Computed values

When an F atom (in F6Mo; bonded to Mo; accepting an H bond from O; one of 5 alike) of reacted MoF6 (split into F5Mo (on Ge) and F (on Si)) on Si0.5Ge0.5(100), with OH on each dimer's Si and H on its Ge, on alternate sides of the row (coverage 0.82 per nm²) is calculated with r2SCAN ΔSCF on r2SCAN+rVV10 geometries (remark: not checked against measurements; one random arrangement of the alloy; other products may be lower; less sure, as electrons probably drifted into a level that the hole pulls down), the E_B(F 1s) − E_B(F 1s, F bonded to Mo in MoF₆ gas) is -4.26 eV and the core-hole screening part of the F 1s CLS relative to F bonded to Mo in an isolated MoF₆ molecule is -2.49 eV.
We ran r2SCAN ΔSCF on r2SCAN+rVV10 geometries on an F atom (bonded to Si of the surface) of reacted hexafluorobutadiene (split into C2F3 (on N and Si), C2F2 (on N and Si) and F (on Si)) on β-Si₃N₄ (0001) surface without adsorbates (coverage 0.67 per nm²) (remark: not checked against measurements; the surface is metastable, as it has a lower form; other products may be lower) and found that its F 1s chemical shift referenced to F bonded to C in gas-phase C₄F₆ (F–C 1.31 Å) is -3.25 eV, its initial-state part of the F 1s shift (relative to F bonded to C in gaseous C4F6, F-C 1.31 Å) is -2.03 eV and its final-state (screening) part of the F 1s shift (relative to F bonded to C in gaseous C4F6, F-C 1.31 Å) is -1.22 eV.
When an F atom (in C5HF6O2; bonded to C; 1.6 Å above the adsorbate-free surface's top heavy atom; one of 2 alike) of reacted hexafluoroacetylacetone (enol) (split into C5HF6O2 (on Y) and H (on O)) on fluorinated bixbyite Y2O3(111), with 3.1 bridging F per nm² (coverage 0.52 per nm²) is calculated with HSE06 ΔSCF on r2SCAN+rVV10 geometries (remark: not checked against measurements; other products may be lower), the core-level F 1s binding-energy shift (relative to F bonded to C in gaseous Hhfac, F-C 1.35 Å) is -0.84 eV.
We ran RPBE ΔSCF on r2SCAN+rVV10 geometries on an F atom (in F3Ti; bonded to Ti; one of 3 alike) of the adsorbed product of the step N-H* + TiF4 → N-TiF3* + HF on NH/TiN(111) (1 ML, bulk-continuation N sites) (coverage 1.08 per nm²) (remark: not checked against measurements; an idealized termination; the product may have lower forms) and found that its F 1s binding energy shift relative to F bonded to Ti in gas-phase TiF₄ (work function of the adsorbate-free surface added) is -5.02 eV.
When an F atom (bonded to C; one of 3 alike) of intact adsorbed CF4 on fluorinated m-HfO₂(001) with 7.6 bridging F/nm² (coverage 0.95 per nm²) is calculated with r2SCAN ΔSCF on r2SCAN+rVV10 geometries (remark: not checked against measurements; one of several forms of this termination; the surface is metastable, as it has a lower form), the E_B(F 1s) − E_B(F 1s, F bonded to C in CF₄ gas) is -0.26 eV, the ΔBE_initial(F 1s) vs. F bonded to C in CF₄(g) is 0.80 eV and the core-hole screening part of the F 1s CLS relative to F bonded to C in an isolated CF₄ molecule is -1.06 eV.
When an F atom (bonded to Si of the surface) of reacted TaF5 (split into F4Ta (on Si) and F (on Si)) on pristine NiSi(010) in the Pnma setting with b as the smallest lattice parameter (coverage 0.89 per nm²) is calculated with RPBE ΔSCF on r2SCAN+rVV10 geometries (remark: not checked against measurements; the thin slab distorts; the surface is metastable, as it has a lower form; other products may be lower), the ΔE_B(F 1s) + Φ(adsorbate-free surface), relative to the average over 5 F bonded to Ta in gaseous TaF₅ is -3.29 eV.
When an F atom (in a molecule with no bond to the surface; bonded to Cl; accepting an H bond from O; one of 2 alike) of intact adsorbed ClF3 on Si(100)-(2×1) with one OH and one H coadsorbed on each dimer in a non-alternating arrangement along the row (coverage 0.85 per nm²) is calculated with PBEsol ΔSCF on r2SCAN+rVV10 geometries (remark: not checked against measurements; the surface is metastable, as it has a lower form; at best metastable, as a reacted form is lower; less sure, as electrons probably drifted into a level that the hole pulls down), the F 1s chemical shift referenced to F bonded to Cl in gas-phase ClF₃ (F–Cl 1.71 Å) is -3.70 eV.
We ran r2SCAN ΔSCF on r2SCAN+rVV10 geometries on an F atom (bonded to Ti, and to Ir of the surface; F-Ti 1.93 Å, F-surface Ir 2.14 Å) of intact adsorbed TiF4 on 0.25 ML O(fcc)/Ir(111)-(2×2) (coverage 0.98 per nm²) (remark: not checked against measurements; partly dissociated, with a bond stretched by over 18%; a bond of the surface opens) and found that its F 1s binding energy shift relative to F bonded to Ti in gas-phase TiF₄ (work function of the adsorbate-free surface added) is -3.49 eV, its F 1s BE shift, initial-state part (adsorbate-free surface WF added, reference: F bonded to Ti in gas-phase TiF₄) is -0.45 eV and its F 1s BE shift due to final-state effects, referenced to F bound to Ti in TiF₄ vapor (WF of the adsorbate-free surface added to the BE) is -3.04 eV.
When an F atom (bonded to S; F-S 1.69 Å; one of 2 alike) of intact adsorbed SF4 on bare Cu(111) (coverage 1.14 per nm²) is calculated with PBEsol ΔSCF on r2SCAN+rVV10 geometries (remark: not checked against measurements), the E_B(F 1s) plus adsorbate-free surface work function, minus E_B of F bonded to S in gaseous SF₄ (F–S 1.66 Å) is -2.95 eV.
We ran PBEsol ΔSCF on r2SCAN+rVV10 geometries on an F atom (in C4F2; bonded to C; one of 2 alike) of reacted hexafluorobutadiene (split into C4F2 (on N and Ta) and 4 × F (on Ta)) on bare, distorted (100) surface of cubic TaN (coverage 0.65 per nm²) (remark: not checked against measurements; the thin slab distorts; the surface is metastable, as it has a lower form; the slab is probably too thin, so it may be 0.4 eV off; other products may be lower) and found that its core-level F 1s binding-energy shift (relative to F bonded to C in gaseous C4F6, a weighted mean over 6 such atoms, after adding the adsorbate-free surface's work function) is -4.28 eV.
We ran PBEsol ΔSCF on r2SCAN+rVV10 geometries on an F atom (bonded to B) of intact adsorbed BF3 on clean (1̄11) face of ZrO₂ in the monoclinic phase (coverage 0.75 per nm²) (remark: not checked against measurements) and found that its E_B(F 1s) − E_B(F 1s, F bonded to B in BF₃ gas) is -3.73 eV.
We ran HSE06 ΔSCF on r2SCAN+rVV10 geometries on an F atom (in C4F5; bonded to C; F-C 1.37 Å) of reacted hexafluorobutadiene (split into C4F5 (on Mg and O) and F (on Mg)) on pristine MgO (100) facet (coverage 0.71 per nm²) (remark: not checked against measurements; other products may be lower) and found that its F 1s chemical shift referenced to F bonded to C in gas-phase C₄F₆ (F–C 1.31 Å) is -3.59 eV.
We ran RPBE ΔSCF on r2SCAN+rVV10 geometries on an F atom (bonded to 3 Co of the surface) of adsorbed atomic F on clean Co(0001) surface (coverage 1.19 per nm²) (remark: not checked against measurements) and found that its F 1s binding energy shift relative to F bonded to H in gas-phase HF (work function of the adsorbate-free surface added) is -5.76 eV.
We ran r2SCAN ΔSCF on r2SCAN+rVV10 geometries on an F atom (in F5W; bonded to W; F-W 1.89 Å; one of 4 alike) of the adsorbed product of the step WF6 → WF5* + F* on clean Pd(111) surface (coverage 0.95 per nm²) (remark: not checked against measurements; the product may have lower forms) and found that its F 1s binding energy shift relative to F bonded to W in gas-phase WF₆ (work function of the adsorbate-free surface added) is -4.51 eV, its F 1s BE shift, initial-state part (adsorbate-free surface WF added, reference: F bonded to W in gas-phase WF₆) is -1.53 eV and its F 1s BE shift due to final-state effects, referenced to F bound to W in WF₆ vapor (WF of the adsorbate-free surface added to the BE) is -2.98 eV.
We ran PBEsol ΔSCF on r2SCAN+rVV10 geometries on an F atom (bonded to 3 W of the surface; one of 2 alike) of reacted SF4 (split into S (on W) and 4 × F (on W)) on clean W(110) surface (coverage 0.88 per nm²) (remark: not checked against measurements; other products may be lower) and found that its ΔE_B(F 1s) + Φ(adsorbate-free surface), relative to the average over 4 F bonded to S in gaseous SF₄ is -3.96 eV.